Simulation summary

the reaction CH3C(O)NCH2* → CH3C(O)NCH* + H* on Ru(10-15) by rev-vdW-DF2 (remark: not checked against measurements) -> energy of reaction with all species adsorbed separately -0.01 eV
the reaction Al(N(CH3)2)* → Al* + N(CH3)2* on Mo(111) by rev-vdW-DF2 (remark: this method puts whole depositions too far uphill) -> energy of reaction with all species adsorbed separately -0.06 eV